First-principles data

When tetragonal CeOAt (No. 129) is calculated with r2SCAN+rVV10, the magnetization M is 0.00 Bohr magnetons per atom.